First-principles data

At the TPSS level, Sr2AsBr in R-3m shows a harmonic average of the effective mass of holes over crystal directions of 0.613 m_e.